With r²SCAN, we obtain for cubic Al₄Ni₃Rh (Im3̄m) a formation energy of -0.76 eV/atom. Calculations on MgAgGaTe3 (Cm) with HSE yield a formation energy of -0.59 eV/atom. With r²SCAN, we obtain for orthorhombic ordered Mg₀.₅Hg₀.₅Se (Pmn2₁) a formation energy of -0.80 eV/atom. Calculations on tetragonal AgZrHf (P4/nmm) with r²SCAN yield a formation energy of -0.03 eV/atom. Calculations on tetragonal BiBa₄TeSBr (I4̄m2) with MACE-MPA-0 (machine-learned potential) yield a formation energy of -1.68 eV/atom. With GGA-PBEsol, we obtain for Cu2ZnHfSe4 (I-4) a formation energy of -0.57 eV/atom. Calculations on CaTiF6 (Fm-3m) with DFT-LDA (remark: doubtful: it includes the strain energy of another functional's geometry) yield a formation energy of -3.82 eV/atom. Calculations on tetragonal InAg₂CaS₄ (I4̄2m) with vdW-DF-cx yield a formation energy of -0.91 eV/atom. Calculations on trigonal Al₂VTi₃C₂ (P3m1) with OFR2 yield a formation energy of -0.75 eV/atom. Calculations on tetragonal AlTi (P4/mmm) with GGA-PBEsol yield a formation energy of -0.11 eV/atom. Measurements on AlTi (L10 (γ), P4/mmm) find a formation enthalpy of -75.3 kJ/mol (298 K). Calculations on Ti2Sn3S7Se3 (P3m1) with MACE-MPA-0+D3(BJ) (machine-learned potential) yield a formation energy of -0.80 eV/atom. Calculations on tetragonal ordered AgSi₀.₅Sn₀.₅ (P4/mmm) with GGA-PBEsol yield a formation energy of 0.21 eV/atom. With r²SCAN, we obtain for orthorhombic Pt₃W₂MoNb₆ (Immm) a formation energy of -0.20 eV/atom. With OFR2, we obtain for tetragonal Au₄BC (P4/mmm) a formation energy of 1.06 eV/atom. Calculations on orthorhombic ordered PbSe₀.₅Te₀.₅ (Pmmn) with DFT-LDA (remark: doubtful: it includes the strain energy of another functional's geometry) yield a formation energy of -0.37 eV/atom. With r²SCAN, we obtain for orthorhombic Al₂InP₂As (Imm2) a formation energy of -0.59 eV/atom. Calculations on NaLiSc2Se4 (I-4) with r²SCAN yield a formation energy of -1.63 eV/atom. With vdW-DF-C09, we obtain for tetragonal Al₃Ni₂Rh (P4/mmm) a formation energy of -0.78 eV/atom. Calculations on LiLa2AuO2Se2 (P-4m2) with GGA-PBEsol yield a formation energy of -2.21 eV/atom. Calculations on orthorhombic NiTi (Pnma) with SOGGA11 (remark: doubtful: it relaxed to a cell whose proportions differ from the given one's by over 8%) yield a formation energy of -0.40 eV/atom. Experiment gives NiTi (B2, Pm-3m) a formation enthalpy of -67 kJ/mol. With DFT-LDA, we obtain for ScZn2NiB (P4/mmm) (remark: doubtful: it includes the strain energy of another functional's geometry) a formation energy of -0.13 eV/atom. Calculations on tetragonal WV₂Si₂ (P4/mbm) with optB86b-vdW yield a formation energy of -0.36 eV/atom. Calculations on triclinic GaIn₅N₄As₂ (P1) with PET-OMat-S (machine-learned potential) yield a formation energy of 0.02 eV/atom. With r²SCAN, we obtain for Cs2LiIrO6 (Fm-3m) a formation energy of -1.09 eV/atom.